DFT-r2SCAN run on (010) CSi2N4 surface in P21/m, monoclinic, t_film = 5.5 Å finished: E_vac − E_CBM = 3.4 eV
DFT-PBE run on (010) W2MoN3 surface in Cm, monoclinic, t_film = 8.6 Å finished: D(E) averaged from about 0.2 eV below to about 0.2 eV above EF = 0.549 states/eV per atom